Simulation summary

compound, system, functional, remark, result
"rupture of the Si–N linkage of SiF3-NHSiH3, a molecular model of silicon nitride, by HF together with H3PO4 in aqueous medium", associative route in 1 M pre-associated etchant with 3 extra explicit solvent waters, ωB97M-V/SMD//B3LYP-D4, "this method missed its lab check; no saddle was found, so a constrained structure stands in for it", electronic energy of TS4 (Si–N bond cleavage) relative to the separated reactants -68.3 kJ mol⁻¹
H3PO4-assisted hydrolysis of the Si–O bond in the SiO2 cluster model Si(OH)2F-OSiH3 in aqueous solution, "with 3 extra explicit water molecules and 1 M etchant, via an associative route", ωB97M-V/SMD//B3LYP-D4, this method missed its lab check, electronic energy of TS4 (Si–O bond cleavage) relative to the separated reactants -12.4 kJ mol⁻¹; electronic energy of the post-reaction complex with respect to the separated reactants -39.2 kJ mol⁻¹
aqueous cleavage of the Si-N bond of Si(NH2)2F-NHSiH3 (a cluster model of silicon nitride) by H2O2 (keeping its O-O bond), "with 3 extra explicit water molecules and 1 M etchant, via an associative route", ωB97M-V/SMD//B3LYP-D4, this method missed its lab check, "ΔEel(TS4, H transfer) vs. separated reactants -69.9 kJ mol⁻¹; IM4 adduct electronic energy relative to the sum of the isolated reactant energies -71.4 kJ mol⁻¹; electronic energy of the fifth transition state relative to the separated reactants (Si-O forms) -43.0 kJ/mol; ΔE_elec(separated reactants → adduct IM5) -118.0 kJ mol⁻¹; electronic energy of the sixth transition state relative to the separated reactants (H transfer) -83.6 kJ/mol; electronic energy of the sixth intermediate relative to the separated reactants (adduct) -93.4 kJ/mol"
the aqueous cleavage of the Ge-O bond of GeF3-OGe(OH)3 (a cluster model of GeO2) by H3PO4, "3 further explicit waters, etchant at 1 mol/L, associative path", ωB97M-V/SMD//B3LYP-D4, this method missed its lab check, electronic energy of TS4 (Ge–O bond cleavage) relative to the separated reactants -91.2 kJ mol⁻¹; electronic energy of the post-reaction complex with respect to the separated reactants -133.7 kJ mol⁻¹
aqueous Ge–Si oxidation reaction between H2O2 and the GeH(OH)2–SiH3 molecular cluster model of SiGe, multistep oxidation in 1 M etchant with 3 extra explicit solvent waters, ωB97M-V/SMD//B3LYP-D4, this method missed its lab check, "electronic energy of the fourth transition state relative to the separated reactants (Si-O breaks and 3 H transfers) 13.4 kJ/mol; electronic energy of the fourth intermediate relative to the separated reactants (with the bond broken and nothing in its place) -52.2 kJ/mol; electronic energy of the fifth transition state relative to the separated reactants (Ge-O forms, O-O breaks and 3 H transfers) 32.0 kJ/mol; electronic energy of the post-reaction complex with respect to the separated reactants -500.1 kJ mol⁻¹"
aqueous-phase scission of the silicon–oxygen bond in Si(OH)F2-OSiH3 (a molecular model for SiO2) by the F⁻ ion, "with 3 extra explicit water molecules and 1 M etchant, via an associative route", ωB97M-V/SMD//B3LYP-D4, this method missed its lab check, electronic energy of TS4 (Si–O bond cleavage) relative to the separated reactants -49.0 kJ mol⁻¹; electronic energy of the post-reaction complex with respect to the separated reactants -82.2 kJ mol⁻¹
aqueous cleavage of the Ge-O bond of GeF3-OSiH3 (a cluster model of SiGe's oxide) by H2O2 (keeping its O-O bond), "with 3 extra explicit water molecules and 1 M etchant, via an associative route", ωB97M-V/SMD//B3LYP-D4, this method missed its lab check, electronic energy of TS4 (Ge–O bond cleavage) relative to the separated reactants -54.1 kJ mol⁻¹; electronic energy of the post-reaction complex with respect to the separated reactants -67.2 kJ mol⁻¹
Ge-O bond breaking by HF2⁻(aq) in GeO2 modeled as a GeCl3-OGeH3 cluster, "with 3 extra explicit water molecules and 1 M etchant, via an associative route", ωB97M-V/SMD//B3LYP-D4, this method missed its lab check, electronic energy of TS4 (Ge–O bond cleavage) relative to the separated reactants -45.9 kJ mol⁻¹; electronic energy of the post-reaction complex with respect to the separated reactants -99.0 kJ mol⁻¹
the aqueous cleavage of the Si-N bond of SiF3-NH2 (a cluster model of silicon nitride) by HF2⁻, "3 further explicit waters, etchant at 1 mol/L, associative path", ωB97M-V/SMD//B3LYP-D4, this method missed its lab check, electronic energy of the fourth transition state relative to the separated reactants (Si-N breaks and H transfer) -93.4 kJ/mol; electronic energy of the post-reaction complex with respect to the separated reactants -181.9 kJ mol⁻¹
"aqueous-phase Si–N bond cleavage by H2O, aided by ethylenediamine, in the SiN_x model cluster SiF3-N(SiH3)2", "with 3 extra explicit water molecules and 1 M etchant, via an associative route", ωB97M-V/SMD//B3LYP-D4, this method missed its lab check, "ΔEel(TS4, H transfer) vs. separated reactants -83.1 kJ mol⁻¹; IM4 adduct electronic energy relative to the sum of the isolated reactant energies -116.1 kJ mol⁻¹; ΔEel(TS5, Si–N cleavage) vs. separated reactants -110.2 kJ mol⁻¹; electronic energy of the post-reaction complex with respect to the separated reactants -147.1 kJ mol⁻¹"
reaction of the F⁻ anion with the silicon nitride model compound SiF3-NHSiH3 to break the Si–N bond under aqueous conditions, "with 3 extra explicit water molecules and 1 M etchant, via an associative route", ωB97M-V/SMD//B3LYP-D4, this method missed its lab check, electronic energy of TS4 (Si–N bond cleavage) relative to the separated reactants -107.5 kJ mol⁻¹; electronic energy of the post-reaction complex with respect to the separated reactants -125.8 kJ mol⁻¹
Si–Ge bond cleavage by aqueous HF2⁻ in Si(OSiH3)(GeH3)2-GeH3 (a cluster model of SiGe beneath its native oxide), "with 3 extra explicit water molecules and 1 M etchant, via an associative route", ωB97M-V/SMD//B3LYP-D4, this method missed its lab check, electronic energy of the fourth transition state relative to the separated reactants (2 H transfers) -12.3 kJ/mol; electronic energy of the post-reaction complex with respect to the separated reactants -138.9 kJ mol⁻¹
Ge–O bond cleavage in Ge(OH)3-OGeH3 (a cluster model of GeO2) by H2O2 in aqueous solution with the reagent's O–O bond left intact, "with 3 extra explicit water molecules and 1 M etchant, via an associative route", ωB97M-V/SMD//B3LYP-D4, this method missed its lab check, electronic energy of TS4 (Ge–O bond cleavage) relative to the separated reactants -16.6 kJ mol⁻¹; electronic energy of the post-reaction complex with respect to the separated reactants -28.5 kJ mol⁻¹
the aqueous cleavage of the Si-O bond of SiF3-OSiH3 (a cluster model of SiO2) by water (helped by H2SO4), "3 further explicit waters, etchant at 1 mol/L, its parts already together, associative path", ωB97M-V/SMD//B3LYP-D4, "this method missed its lab check; no saddle was found, so a constrained structure stands in for it", electronic energy of TS4 (Si–O bond cleavage) relative to the separated reactants -11.1 kJ mol⁻¹
aqueous-phase Si–O bond scission in the SiO2 cluster model Si(OH)3-OSiH3 by HF in the presence of acetic acid, associative route in 1 M pre-associated etchant with 3 extra explicit solvent waters, ωB97M-V/SMD//B3LYP-D4, this method missed its lab check, electronic energy of TS4 (Si–O bond cleavage) relative to the separated reactants -31.4 kJ mol⁻¹; electronic energy of the post-reaction complex with respect to the separated reactants -61.3 kJ mol⁻¹
the aqueous oxidation of the Ga-P bond of Ga(OH)2(H2O)-PH2 (a cluster model of GaP) by H2O2 with H3O⁺, "3 further explicit waters, etchant at 1 mol/L, its parts already together, multistep oxidation", ωB97M-V/SMD//B3LYP-D4, this method missed its lab check; includes the metal's uptake of water; the metal may hold too few waters, "electronic energy of the fourth transition state relative to the separated reactants (2 H transfers) -397.9 kJ/mol; electronic energy of the fourth intermediate relative to the separated reactants (with the bond whole and a new group other than water on the metal after the oxidant has split) -416.3 kJ/mol; ΔEel(TS5, Ga–P cleavage) vs. separated reactants -407.2 kJ mol⁻¹; electronic energy of the post-reaction complex with respect to the separated reactants -438.5 kJ mol⁻¹"
"splitting of the germanium–oxygen bond of Ge(OH)3-OSi(OH)3, a cluster mimicking the oxide formed from SiGe, by a water molecule in aqueous solution", "microsolvated by 3 additional waters, in pure water, associative channel", ωB97M-V/SMD//B3LYP-D4, this method missed its lab check; the vibrations don't confirm a saddle, electronic energy of TS4 (Ge–O bond cleavage) relative to the separated reactants -20.5 kJ mol⁻¹
Ta-O bond breaking by HF2⁻(aq) in Ta2O5 modeled as a TaO(OH)2-OTaO(OH)2 cluster, "explicit solvation by 3 further H2O, 1 mol dm⁻³ etchant, mechanism in which the metal first coordinates the new ligand", ωB97M-V/SMD//B3LYP-D4, "this method missed its lab check; no saddle was found, so a constrained structure stands in for it; includes the metal's uptake of water; the metal may hold too few waters; forms with a further bridge, which can be much lower, were left out", electronic energy of TS4 (Ta–O bond cleavage) relative to the separated reactants -155.0 kJ mol⁻¹
OH⁻ attack in water that cleaves the Si–O bond of SiF3-OGe(OH)3 (a molecular model of SiGe oxide), "with 3 extra explicit water molecules and 1 M etchant, via an associative route", ωB97M-V/SMD//B3LYP-D4, this method missed its lab check; the vibrations don't confirm a saddle, electronic energy of TS4 (Si–O bond cleavage) relative to the separated reactants -104.5 kJ mol⁻¹
Si-Ge bond breaking by HF2⁻(aq) in SiGe modeled as a Si(GeH3)2(OH)-GeH3 cluster, "with 3 extra explicit water molecules and 1 M etchant, via an associative route", ωB97M-V/SMD//B3LYP-D4, this method missed its lab check, "ΔEel(TS4, H transfer) vs. separated reactants 20.6 kJ mol⁻¹; electronic energy of the post-reaction complex with respect to the separated reactants -120.4 kJ mol⁻¹"